DFT results

[PBEsol] W3V in Fm-3m: density of states N(E) averaged over approximately EF ± 0.4 eV = 0.447 states/eV per atom, Γ-point frequency of the computational cell's topmost phonon branch = 287.5 cm^-1
[PBEsol] Ni2PbO4 in Fd-3m: density of states N(E) averaged over approximately EF ± 0.4 eV = 0.522 states/eV per atom, spin polarization near the Fermi level = 41.21 %, largest atomic spin magnetic moment = 0.860 μB